With r²SCAN+rVV10, we obtain for a freestanding ZnO thin film with (0001) orientation and 6 cation layers derived from the wurtzite structure (P63mc) (2×2 cell, with 1 × (O²⁻ added on the positive face and O²⁻ taken off on the negative face) per 36 Å² cell) (remark: not checked against measurements) a spacing between cation layers 1 and 2 (counted from the polarization's positive face) of 2.604 Å, a spacing between cation layers 2 and 3 (counted from the polarization's positive face) of 2.603 Å, a spacing between cation layers 3 and 4 (counted from the polarization's positive face) of 2.609 Å, a spacing between cation layers 4 and 5 (counted from the polarization's positive face) of 2.608 Å and a spacing between cation layers 5 and 6 (counted from the polarization's positive face) of 2.609 Å.
With r²SCAN+rVV10, we obtain for a freestanding (101)-oriented monoclinic ZrO₂ (P21/c) thin film with a thickness of 8 cation layers (with 2 H2O taken up on each face per 42 Å² cell) (remark: not checked against measurements) a spacing between cation layers 1 and 2 (counted from the surface, mean of both faces) of 1.594 Å, a spacing between cation layers 2 and 3 (counted from the surface, mean of both faces) of 1.752 Å, a spacing between cation layers 3 and 4 (counted from the surface, mean of both faces) of 1.674 Å and a spacing between cation layers 4 and 5 (counted from the surface, mean of both faces) of 1.729 Å.
With r²SCAN+rVV10, we obtain for a free-standing (001) film of 6 cation layers cut from polar orthorhombic (Pca21) Hf0.5Zr0.5O2 (polar axis c, Hf and Zr in alternate planes, with 1 HF taken up on each face per 26 Å² cell, faces named by its polarization as cut) (remark: not checked against measurements; the film left that phase as it relaxed, and what it became depends on the search) a spacing between cation layers 1 and 2 (counted from the polarization's positive face) of 2.632 Å, a spacing between cation layers 3 and 4 (counted from the polarization's positive face) of 2.636 Å and a spacing between cation layers 5 and 6 (counted from the polarization's positive face) of 2.639 Å.
Calculations on a substrate-free (010) film of beta-Ga₂O₃ (C2/m) made up of 10 cationic layers (indexed on a 12.2 × 3.0 × 5.8 Å cell, with 3 NH3 taken up on each face per 69 Å² cell) with r²SCAN+rVV10 (remark: not checked against measurements) yield a spacing between cation layers 1 and 2 (counted from the surface, mean of both faces) of 1.385 Å, a spacing between cation layers 2 and 3 (counted from the surface, mean of both faces) of 1.602 Å, a spacing between cation layers 3 and 4 (counted from the surface, mean of both faces) of 1.493 Å, a spacing between cation layers 4 and 5 (counted from the surface, mean of both faces) of 1.538 Å and a spacing between cation layers 5 and 6 (counted from the surface, mean of both faces) of 1.507 Å.